Computed values

PBEsol gives AuCuGe4P4 in P2/c a formation energy of 0.10 eV per atom.
EAM (force field) predicts that TaPt3Ni in C2/c has a bulk modulus of 222 GPa.
PET-OMat-S (machine-learned potential) gives a Ni substitutional on Al in LaYAl2 in Fm-3m (site fraction 1/16) a substitution energy of 0.56 eV.
TM predicts that YScB4 in P6/mmm has a density of states within about 0.4 eV of the Fermi level of 0.312 states/eV per atom.